Calculated properties

* gas-phase dissociative electron attachment e⁻ + IrMe(CO)3 → IrMe(CO)2⁻ + CO: CCSD(T)//ωB97X-D3(BJ) (remark: not checked against measurements) thermochemical onset at 0 K 0.10 eV
* non-crystalline In–Ga–Zn oxide with [In]:[Ga]:[Zn] = 5:1:6, O atom (bonded to 1 In, 1 Ga and 2 Zn at 1.89 to 2.20 Å), non-defective cell, melt-quench realization 7: r2SCAN meta-GGA (remark: such values missed their lab check; a learned potential made the glass) C_Q (e²qQ/h) of ¹⁷O -1.92 MHz, quadrupolar asymmetry 0.31
* polar o-phase (Pca21) ZrO2 (100) film with 6 layers of metal ions and vacuum on both sides, polar axis ∥ c, uncapped, 1×2 cell, Zr-site Sc doping in the first subsurface cation plane, 2 Sc and 1 O vacancy per 51 Å²: one-shot HSE06 on r2SCAN+rVV10 orbitals and geometries (remark: not checked against measurements; includes a move of the O vacancy to the surface; the k-mesh can miss a band edge) ionization energy of the surface near the dopants 8.45 eV, ionization energy (IE) on the side opposite the dopants 8.35 eV, electron affinity (EA) at the face closest to the dopants 3.22 eV, far-side electron affinity 3.12 eV, theoretical electronic band gap (counting any surface states) 5.23 eV
* splitting of surface-bound Mo(N(CH3)2)4 into the adsorbates Mo(CH3NCH2)(N(CH3)2)3 and H on the (321) face of molybdenum carrying 5.4 preadsorbed silicon atoms per nm², lateral cell area: 1.67 nm²: rev-vdW-DF2 (remark: this method missed its lab check on clean surfaces' barriers; the clean surface was searched harder than the layer; it binds differently on the clean surface) ETS(covered) − ETS(clean), both relative to the gas phase 3.15 eV
* gallium and vanadium co-doped tetragonal-phase HfO2 (P42/nmc), at 9.38% and 9.38% of cation sites, respectively, no applied stress, one SQS realization with cell contents Hf26Ga3V3O64: DFT (PBEsol) (remark: the same calculation in r2SCAN+rVV10 missed its lab check; the tetragonal cell is distorted, and is tetragonal only on average) average low-frequency dielectric constant at constant strain 28.9, smallest eigenvalue of the static εr tensor at zero strain change 18.6, intermediate principal value of the clamped static dielectric tensor 28.7, largest principal static relative permittivity ε^S 39.3
* a 3-atom Au cluster on bare CoSi2(111), ending in a Si-Co-Si trilayer, unreacted with the surface: RPBE (remark: the same calculation in r2SCAN+rVV10 missed its lab check) heaped or upright minus flat-lying energy difference 0.18 eV
* amorphous In-Ga-Zn oxide (In:Ga:Zn = 3:1:1), 20 O atoms (those within 4 Å of the defect) at an O vacancy with one H 3.6 Å away (charge -1; as H on metal; the missing O was bonded to 3 In; the metals nearest to the vacant site are Ga at 1.7 Å, In at 1.7 Å, In at 2.3 Å, In at 3.1 Å and In at 3.1 Å): r2SCAN meta-GGA (remark: not checked against measurements; a learned potential made the glass; it may ionize in a larger cell; metals trap two of the electrons, and in HSE06 such forms are almost never as stable as charge +1; without the cell's charged background, about 0.2 eV higher per unit of positive charge) mean O 1s ΔBE (initial state, same atoms, defective minus defect-free) -0.05 eV
* O vacancy with added SH near the a-HfO2/a-In2O3 interface, depth in a-In2O3 = 0.6 Å, relative to interface 1: TASK (remark: one site in one model; one charge is only metastable; the glass itself may hold the carrier; the passivant doesn't stay bonded at the defect; includes a wider rearrangement of the stack; its depth differs with its charge; the same calculation in HSE06 missed its lab check) +4/+3 trap level above the valence band edge of amorphous In2O3 -0.09 eV